{"compound": "HfTi2VO8", "space_group": "Cmmm, No. 65", "system": "point defect Va_{O}^{×} (next to 1 Hf, 1 Ti and 1 V), 24-atom supercell, referenced to the pure elements", "method": "LDA", "energy of formation [eV]": 5.5}
{"compound": "Li7Sn2", "space_group": "Cmmm", "system": "neutral Sn vacancy (next to 14 Li), 36-atom cell, Li-rich", "method": "PBEsol", "energy of formation [eV]": 0.8}
{"compound": "InGaP2", "space_group": "P3m1", "system": "neutral P vacancy (next to 4 In), 32-atom cell, from the pure elements", "method": "LDA", "energy of formation [eV]": 2.1}
{"compound": "Na2Al2SiGe", "space_group": "P4mm, No. 99", "system": "point defect Na_{Ge}^{×}, 24-atom supercell, referenced to the pure elements", "method": "PBE", "energy of formation [eV]": 2.0}
{"compound": "Nb4CoP", "space_group": "P4/mcc, No. 124", "system": "point defect v_{P}^{×}, 24-atom supercell, referenced to the pure elements", "method": "r²SCAN", "remark": "doubtful: it includes the strain energy of another functional's geometry", "energy of formation [eV]": 3.1}
{"compound": "ordered RuCl1.5Br1.5", "space_group": "Amm2, No. 38", "system": "point defect v_{Cl}^{×} (site 1 of 2), 32-atom supercell, referenced to the pure elements", "method": "r²SCAN", "remark": "doubtful: it includes the strain energy of another functional's geometry", "energy of formation [eV]": 2.5}
{"compound": "WSeTe", "space_group": "P-6m2, No. 187", "system": "point defect W_{Se}^{×}, 24-atom supercell, referenced to the pure elements", "method": "PET-OMat-S (machine-learned potential)", "remark": "doubtful: it includes the strain energy of another functional's geometry", "energy of formation [eV]": 5.2}
{"compound": "Ta2O5", "space_group": "Pbam, No. 55", "system": "point defect v_{O}^{×} (site 3 of 3), 28-atom supercell, O-rich conditions", "method": "PBE", "energy of formation [eV]": 6.2}
{"compound": "TiHfCN", "space_group": "R3m", "system": "neutral N vacancy, 28-atom cell, from the pure elements", "method": "PET-MAD-S 1.6 (machine-learned potential)", "energy of formation [eV]": 3.5}
{"compound": "NbWS3Se", "space_group": "P3m1, No. 156", "system": "point defect W_{i}^{×}, +2% biaxial (0001) strain, 24-atom supercell, elemental reference states", "method": "SevenNet-0 (machine-learned potential)", "remark": "doubtful: it includes the strain energy of another functional's geometry", "energy of formation [eV]": 0.0}
{"compound": "HfSnO4", "space_group": "Cmmm, No. 65", "system": "point defect v_{O}^{×} (next to 1 Hf and 2 Sn), 24-atom supercell at +3% (001) epitaxial strain ({001} in tetragonal indexing), pure-element chemical potentials", "method": "MACE-MPA-0+D3(BJ) (machine-learned potential)", "energy of formation [eV]": 4.6}
{"compound": "Ga4Al3As7", "space_group": "Cm, No. 8", "system": "point defect Al_{As}^{×} (site 3 of 7), 42-atom supercell, referenced to the pure elements", "method": "PBE", "energy of formation [eV]": 3.0}
{"compound": "Ag3Cu3AlSn", "space_group": "Pm, No. 6", "system": "point defect Al_{Cu}^{×} (site 3 of 3), 32-atom supercell, referenced to the pure elements", "method": "PET-MAD-S 1.6 (machine-learned potential)", "energy of formation [eV]": 0.1}
{"compound": "B4AlNSb4", "space_group": "Cm, No. 8", "system": "point defect v_{Sb}^{×} (site 4 of 4), 30-atom supercell, referenced to the pure elements", "method": "PBEsol", "energy of formation [eV]": 4.7}
{"compound": "Cd2Al3CrS8", "space_group": "R-3m, No. 166", "system": "point defect N_{i}^{×}, 28-atom supercell, referenced to the pure elements", "method": "SevenNet-l3i5 (machine-learned potential)", "energy of formation [eV]": 2.4}
{"compound": "CuAu-I-type GaAs0.5Sb0.5", "system": "point defect v_{Sb}^{×}, 32-atom supercell, referenced to the pure elements", "method": "MACE-MPA-0 (machine-learned potential)", "energy of formation [eV]": 1.9}
{"compound": "Mg2SSe", "space_group": "I-4m2", "system": "neutral Mg interstitial, 32-atom cell, from the pure elements", "method": "PBE", "energy of formation [eV]": 3.4}
{"compound": "Hf6AlSiC4", "space_group": "P-6m2, No. 187", "system": "point defect Si_{i}^{×}, 36-atom supercell, referenced to the pure elements", "method": "PET-MAD-S 1.6 (machine-learned potential)", "energy of formation [eV]": -0.4}
{"compound": "NaCuO", "space_group": "I4/mmm, No. 139", "system": "point defect Cu_{i}^{×}, 36-atom supercell, referenced to the pure elements", "method": "SevenNet-l3i5 (machine-learned potential)", "energy of formation [eV]": 1.0}
{"compound": "SnGeSi4N8", "space_group": "Pm, No. 6", "system": "point defect v_{N}^{×} (site 6 of 8), 28-atom supercell, referenced to the pure elements", "method": "r²SCAN", "remark": "doubtful: it includes the strain energy of another functional's geometry", "energy of formation [eV]": 5.7}
{"compound": "Al2CTe", "space_group": "R3m", "system": "neutral C vacancy, 28-atom cell, from the pure elements", "method": "PBEsol", "energy of formation [eV]": 0.7}
{"compound": "LuBa2Cu3O6", "space_group": "P4/mmm, No. 123", "system": "point defect Lu_{i}^{×}, 48-atom supercell, referenced to the pure elements", "method": "PBEsol", "energy of formation [eV]": -0.7}
{"compound": "Hf4C3N", "space_group": "Pm-3m, No. 221", "system": "point defect v_{N}^{×}, 32-atom supercell, referenced to the pure elements", "method": "SevenNet-l3i5 (machine-learned potential)", "energy of formation [eV]": 4.0}
{"compound": "Zn2SSe", "space_group": "P3m1", "system": "neutral Zn vacancy (site 4 of 6), 48-atom cell, from the pure elements", "method": "PBEsol", "remark": "doubtful", "energy of formation [eV]": 3.5}